Formula & Symmetry & Case & Method & Remark & E(ε) − E(0) [meV per atom] & avg. in-plane stress (+ = tension) [GPa] \\
\hline
La6MnZnN2 & I4/mmm, tetragonal & -2.4% equibiaxial strain in (110) & HSE06 & doubtful & 8.557 & -2.269 \\